Simulation summary

SnPr2Ge2 (P4/mbm, #127) by PET-OMat-S (machine-learned potential) => formation enthalpy -0.77 eV per atom
Zr5SiN8 (F-43m) by GGA-PBE => density ρ 5.508 g cm⁻³, avg. NN distance rNN 2.024 Å, a 8.959 Å, average distance from the Zr site to the atoms in its nearest-neighbour shell 2.204 Å